Pb4CdSeTe4 (space group I4/mmm) by B3LYP → theoretical bandgap 1.2 eV
YInOTe2 (space group No. 129) by LAK → theoretical bandgap 0.0 eV
Sc4HfCd5 (space group P4/mmm) by optB88-vdW (remark: doubtful: it includes the strain energy of another functional's geometry) → enthalpy of formation -0.3 eV/atom
LaCo2 (space group No. 227), antiferromagnetic order between adjacent (001) planes by GGA-PBEsol → theoretical bandgap 0.0 eV
W2CrMn (space group No. 225), fixed Nb2CrMn cell by SevenNet-l3i5 (machine-learned potential) → incompressibility 126 GPa
Y2Ni4AlSi3 (space group No. 115), -1.6% (001) biaxial strain by r²SCAN → lattice parameter a 3.885 Å, c 9.768 Å, ρ_calc 5.899 g/cm3, ⟨d_NN⟩ 2.446 Å, shortest Ni nearest-neighbour distance 2.296 Å, longest Ni–neighbour distance in the first coordination sphere 2.363 Å
Hg4AgCuAl2 (space group R-3m) by PET-OMat-S (machine-learned potential) → lowest Γ-point phonon frequency excluding acoustic modes (imaginary reported as negative) -33.53 cm^-1
HfTaTi2O8 (space group C2/m), +1.5% biaxial strain in the (001) plane by r²SCAN → longest O–neighbour distance in the first coordination sphere 2.084 Å, out-of-plane strain normal to (001) -1.822 %